DFT results

Compound & Symmetry & Functional & Result \\
\hline
PrAlH$_6$ & R$\bar{3}$m & DFT (r2SCAN) & mean atomic volume 9 A^3/atom \\
ZrTiGe & I4/mmm & r²SCAN+rVV10 & ΔH$_f$ -0.9 eV atom⁻¹ \\
V2CrB6 & P6/mmm & DFT (r2SCAN) & ρ$_{calc}$ 5.20 g/cm³; E$_{hull}$ (compound itself excluded from the hull) 6 meV atom⁻¹; atomization energy per atom 6.18 eV atom⁻¹; density of states at the Fermi energy 0.40 per eV per atom \\
1T'''-MoS$_2$ & - & hybrid DFT (HSE06) & calculated minimum direct band gap 1.00 eV \\